Formula & System & Functional & Remark & C_Q (e²qQ/h) of ⁷¹Ga [MHz] \\
\hline
amorphous InGaZnO4 of low density (5.53 g/cm³) & Ga atom (bonded to 5 O; to 4 O without the defect; 3.00 Å from the defect) at interstitial H (charge -1; as a hydroxyl; nearest metals Ga at 2.3 Å, Zn at 2.6 Å, In at 2.8 Å, In at 2.8 Å and Zn at 2.9 Å) & HSE06 on r2SCAN geometries & such values missed their lab check; a learned potential made the glass; it may ionize in a larger cell; metals trap two of the electrons, and in HSE06 such forms are almost never as stable as charge +1; includes a lasting rearrangement of the glass & -18.4 \\